{"formula": "rhombohedral MgCd3SeS3", "sg": "R3m, No. 160", "xc": "WC", "orientationally averaged effective hole mass (harmonic average) [m0]": 0.371, "highest Gamma-point phonon wavenumber of the calculated cell [cm-1]": 333.9}
{"formula": "tetragonal Rb2TeO4", "sg": "I4/mmm, No. 139", "xc": "LAK", "orientationally averaged effective hole mass (harmonic average) [m0]": 2.312}
{"formula": "LiAlS2", "sg": "P3m1", "xc": "r2SCAN+D4", "orientationally averaged effective hole mass (harmonic average) [m0]": 0.887}
{"formula": "rhombohedral Ba2SrRe2O8", "sg": "R-3m, No. 166", "xc": "DFT (r2SCAN)", "remark": "not the ground state", "orientationally averaged effective hole mass (harmonic average) [m0]": 2.048, "highest Gamma-point phonon wavenumber of the calculated cell [cm-1]": 864.4}
{"formula": "monoclinic MgCd2PClI2", "sg": "Pm, No. 6", "xc": "EV93", "remark": "doubtful", "orientationally averaged effective hole mass (harmonic average) [m0]": 0.511}
{"formula": "RbCd4P2As", "sg": "R-3m", "xc": "DFT (r2SCAN)", "remark": "doubtful: the gap is so narrow that the bands may be inverted", "orientationally averaged effective hole mass (harmonic average) [m0]": 0.085}
{"formula": "orthorhombic Cd4PbS3Se2", "sg": "Imm2, No. 44", "xc": "DFT (PBEsol)", "orientationally averaged effective hole mass (harmonic average) [m0]": 2.188}
{"formula": "tetragonal Mg2SiGeAs4", "sg": "I-4, No. 82", "xc": "DFT-LDA", "orientationally averaged effective hole mass (harmonic average) [m0]": 0.203, "VRH shear modulus G [GPa]": 27.37, "Young's modulus (Voigt–Reuss–Hill average) [GPa]": 71.70, "highest Gamma-point phonon wavenumber of the calculated cell [cm-1]": 386.1, "E_mix (ref. MgSiAs2 and MgGeAs2, both I-42d) [meV per atom]": -0.414, "Poisson's ratio νH in the Hill approximation": 0.310}
{"formula": "BaMgS2O8", "sg": "R-3", "xc": "MN12-L", "orientationally averaged effective hole mass (harmonic average) [m0]": 2.876}
{"formula": "monoclinic In2Al4AsPSb4", "sg": "Cm, No. 8", "xc": "MS0", "remark": "doubtful: the gap is so narrow that the bands may be inverted", "orientationally averaged effective hole mass (harmonic average) [m0]": 0.145}
{"formula": "monoclinic Y2In2Se5S", "sg": "Cm, No. 8", "xc": "r2SCAN+D3(BJ)-ATM", "orientationally averaged effective hole mass (harmonic average) [m0]": 0.517, "E_mix (ref. YInSe3 and YInS3, both P3m1) [meV per atom]": 24.03}
{"formula": "cubic Cs2PbZnF6", "sg": "Fm-3m, No. 225", "xc": "DFT (PBEsol)", "orientationally averaged effective hole mass (harmonic average) [m0]": 0.859, "VRH shear modulus G [GPa]": 23.61, "Young's modulus (Voigt–Reuss–Hill average) [GPa]": 62.55, "stiffness matrix element C11 [GPa]": 101.4, "stiffness matrix element C12 [GPa]": 38.44}
{"formula": "rhombohedral ScAuO2", "sg": "R-3m, No. 166", "xc": "SCAN", "orientationally averaged effective hole mass (harmonic average) [m0]": 0.358}
{"formula": "tetragonal Al4PAs2Sb", "sg": "P-42m, No. 111", "xc": "DFT (PBEsol)", "orientationally averaged effective hole mass (harmonic average) [m0]": 0.241, "VRH shear modulus G [GPa]": 37.43, "Young's modulus (Voigt–Reuss–Hill average) [GPa]": 95.22, "stiffness matrix element C11 [GPa]": 103.7, "stiffness matrix element C12 [GPa]": 52.34}
{"formula": "rhombohedral InAl6P6As", "sg": "R3m, No. 160", "xc": "HLE16", "orientationally averaged effective hole mass (harmonic average) [m0]": 0.498}
{"formula": "trigonal ScHfSbO6", "sg": "P312, No. 149", "xc": "DFT (PBEsol)", "orientationally averaged effective hole mass (harmonic average) [m0]": 1.338, "VRH shear modulus G [GPa]": 82.12, "Young's modulus (Voigt–Reuss–Hill average) [GPa]": 211.6, "stiffness matrix element C11 [GPa]": 317.2, "stiffness matrix element C12 [GPa]": 147.1}
{"formula": "Mg2HfTiN4", "sg": "P2/m", "xc": "MN15-L", "orientationally averaged effective hole mass (harmonic average) [m0]": 0.440}
{"formula": "cubic GaVO4", "sg": "Fd-3m, No. 227", "xc": "DFT (r2SCAN)", "orientationally averaged effective hole mass (harmonic average) [m0]": 1.877}
{"formula": "rhombohedral NaIn2BiI6", "sg": "R3, No. 146", "xc": "DFT (PBEsol)", "orientationally averaged effective hole mass (harmonic average) [m0]": 2.822, "VRH shear modulus G [GPa]": 2.50, "Young's modulus (Voigt–Reuss–Hill average) [GPa]": 7.07, "stiffness matrix element C11 [GPa]": 19.47, "stiffness matrix element C12 [GPa]": 16.13}
{"formula": "rhombohedral Cs2Ge2O3", "sg": "R-3m, No. 166", "xc": "DFT (r2SCAN)", "orientationally averaged effective hole mass (harmonic average) [m0]": 0.307}
{"formula": "Na2Mg2PAs", "sg": "P4mm", "xc": "DFT-LDA", "orientationally averaged effective hole mass (harmonic average) [m0]": 0.302}
{"formula": "cubic BaSrCrTaO6", "sg": "F-43m, No. 216", "xc": "DFT (PBEsol)", "remark": "not the ground state; doubtful", "orientationally averaged effective hole mass (harmonic average) [m0]": 2.632}
{"formula": "trigonal CsGaSbH", "sg": "P3m1, No. 156", "xc": "TASK", "remark": "doubtful", "orientationally averaged effective hole mass (harmonic average) [m0]": 0.153}
{"formula": "CsAcSeS", "sg": "P2/m", "xc": "DFT (r2SCAN)", "remark": "doubtful", "orientationally averaged effective hole mass (harmonic average) [m0]": 0.726}
{"formula": "cubic Cs2KRhCl6", "sg": "Fm-3m, No. 225", "xc": "DFT (r2SCAN)", "orientationally averaged effective hole mass (harmonic average) [m0]": 3.972}
{"formula": "rhombohedral Cs2K2CdP2", "sg": "R-3m, No. 166", "xc": "optB88-vdW", "orientationally averaged effective hole mass (harmonic average) [m0]": 1.327}
{"formula": "monoclinic MgPb2SnTe4", "sg": "P2/m, No. 10", "xc": "DFT (r2SCAN)", "orientationally averaged effective hole mass (harmonic average) [m0]": 0.066}
{"formula": "orthorhombic KYLuF7", "sg": "Amm2, No. 38", "xc": "DFT (r2SCAN)", "remark": "doubtful", "orientationally averaged effective hole mass (harmonic average) [m0]": 6.915}
{"formula": "RbKAuAs", "sg": "P21/m", "xc": "DFT (PBEsol)", "remark": "doubtful", "orientationally averaged effective hole mass (harmonic average) [m0]": 1.488}
{"formula": "Na2HOBr", "sg": "P21/m", "xc": "DFT-LDA", "remark": "doubtful", "orientationally averaged effective hole mass (harmonic average) [m0]": 0.805}
{"formula": "tetragonal Sr4PbO5", "sg": "I4, No. 79", "xc": "DFT (PBEsol)", "remark": "doubtful", "orientationally averaged effective hole mass (harmonic average) [m0]": 0.726}
{"formula": "trigonal LiLuSTe", "sg": "P3m1, No. 156", "xc": "DFT (r2SCAN)", "orientationally averaged effective hole mass (harmonic average) [m0]": 0.365}